First-principles data

| Crystal | Space group | System | Functional | Result |
|---|---|---|---|---|
| ScGe2SbSe5 | P3m1 | - | LDA | CBM effective mass 0.59 m₀ |
| orthorhombic BiCrMg2O6 | Cmcm, orthorhombic | - | PBE+U | magnetic moment 0.10 μB per atom |
| orthorhombic Mg3Se2S | Cmc21, orthorhombic | +1.5% equibiaxial strain in (010), other strain components zero | GGA-PBEsol | directionally averaged hole effective mass (harmonic mean) 0.616 m₀; energy difference ΔE with respect to the unstrained lattice 3.704 meV atom⁻¹; ⟨σ∥⟩ (tension positive) 1.586 GPa |
| rhombohedral BiSbTe3 | R3m, rhombohedral | +2.25% axial strain along [1-100] at fixed cross-section | PBE+D3(BJ) | mean distance to the closest neighbouring atom 3.066 angstrom; shortest bond length from Te to its first coordination sphere 3.013 angstrom; maximum distance from Te to its first-shell neighbors 3.260 angstrom |